Formula; Space group; System; Functional; Remark; Result
FeRuPt4; Cmmm; -; PBEsol+SOC; -; net spin moment 0.61 μB per atom
CdAlSbS; R3m; -; MS-PBEl; -; direction-averaged hole mass mh (harmonic mean) 0.229 m0
Sc2Ni2Ge; Immm; +3% biaxial strain in the (010) plane; r²SCAN+rVV10; -; volume per atom 16.1 Å^3/atom
chalcopyrite AgFeSe2; I-42d; -; DFT-LDA; -; formation energy -0.07 eV atom⁻¹
Ga4Al2BAs7; R3m; -; r²SCAN0; -; calculated smallest valence-to-conduction band gap at the same k-point 1.494 eV
ordered AlP0.4Sb0.6; R3m; -; PET-MAD-S 1.6 (machine-learned potential); -; "Voigt–Reuss–Hill shear modulus 32.28 GPa; aggregate Young's modulus Y (VRH) 82.07 GPa; elastic tensor component C11 104.6 GPa; elastic tensor component C12 37.38 GPa; elastic tensor component C13 32.95 GPa; elastic tensor component C33 123.3 GPa"
Ca2Si3GeO10; P-1; -; HISS; doubtful: it includes the strain energy of another functional's geometry; CaGe2O5–CaSi2O5 mixing energy (C2/c endmembers as reference) -18.68 meV/atom
W8Al3C; P422; -; MACE-MPA-0 (machine-learned potential); -; volume per atom 14.4 Å^3/atom
Mg2Pt4Ag2B; I4/mmm; -; PET-OMAD-S (machine-learned potential); -; "Voigt–Reuss–Hill shear modulus 33.85 GPa; aggregate Young's modulus Y (VRH) 94.67 GPa; elastic tensor component C11 274.3 GPa; elastic tensor component C12 98.45 GPa; elastic tensor component C13 110.4 GPa; elastic tensor component C33 217.4 GPa"
AgAlSiS4; I-4; -; r2SCAN meta-GGA; -; me* 0.59 m0
BaSrCa2Si2; Pmn21; -; HSE06 hybrid DFT; -; calculated Eg 0.77 eV
delafossite cuprous aluminate; R-3m; +1% biaxial strain parallel to (10-10); HSE06 hybrid DFT; -; calculated smallest valence-to-conduction band gap at the same k-point 4.009 eV
TaRhAgCu; F-43m; -; AM05; -; "DOS within ~0.2 eV of EF 0.940 states/eV per atom; avg. Fermi velocity vF 2.679 10⁵ m/s"
CaPdF5; C2/c; -; r2SCAN meta-GGA; without LO-TO splitting; highest Γ-point phonon frequency 594 cm⁻¹
Mg2Zr3TiO10; Cm; -; DFT (PBEsol); -; volume per atom 12.9 Å^3/atom
TiNiAl2; Cmcm; with the lattice vectors of ScNiAl2; HSE06 hybrid DFT; -; calculated Eg 0.00 eV
MnCoNiZn; F-43m; -; DFT (PBEsol); -; "elastic tensor component C12 173.7 GPa; elastic tensor component C44 149.5 GPa; maximum local spin moment 2.817 Bohr magnetons; Poisson's ratio from the Hill-averaged bulk and shear moduli 0.314; longitudinal sound speed in the polycrystalline material 5.914 km s⁻¹; transverse sound velocity vt of the polycrystalline aggregate 3.078 km s⁻¹"
HfZr2CN2; I4mm; -; PET-OMAD-S (machine-learned potential); -; "Voigt–Reuss–Hill shear modulus 151.5 GPa; aggregate Young's modulus Y (VRH) 374.4 GPa; elastic tensor component C11 431.7 GPa; elastic tensor component C12 187.1 GPa; elastic tensor component C13 96.03 GPa; elastic tensor component C33 502.4 GPa"
Ba2SrMgS4; P2/m; -; r2SCAN meta-GGA; -; average Mg-site bond length (6 nearest neighbors) 2.849 Å
ZnHg2Te3; I-4m2; -; r²SCAN+D3(BJ); -; formation energy -0.28 eV atom⁻¹
InGa3N4; Pmm2; -; BEEF-vdW; -; frequency of the lowest Γ-point optical mode (negative values denote imaginary frequencies) 111.2 cm⁻¹
Y2ScCu3O6; C2/m; -; DFT (PBEsol); -; volume per atom 14.2 Å^3/atom
RbPBr6; C2/m; -1.5% biaxial strain parallel to (001); DFT-LDA; without LO-TO splitting; highest Γ-point phonon frequency 367 cm⁻¹
W2RuNi; I4/mmm; with the lattice vectors of W2RuPt; r2SCAN meta-GGA; -; "DOS within ~0.2 eV of EF 0.487 states/eV per atom; avg. Fermi velocity vF 6.138 10⁵ m/s; maximum local spin moment 0.000 Bohr magnetons; Drude ħω_p (rms average over x, y and z) 5.940 eV; Drude plasma frequency for light polarized in the basal plane 6.214 eV; ħω_p,c 5.350 eV"